r2SCAN shifted to the HSE06 gap predicts that La₃BiO₆ (space group R3̄) has an absorption threshold for vertical transitions at α = 1 μm⁻¹ of 4.03 eV, a calculated onset energy in excess of the band gap E_g of 0.16 eV, an absorption threshold for vertical transitions at α = 10 μm⁻¹ of 4.45 eV, a direct contribution to the absorption coefficient at 589 nm of 0.00 per μm and a photovoltaic efficiency limit of a 0.5 μm film from direct optical transitions of 0.0 %.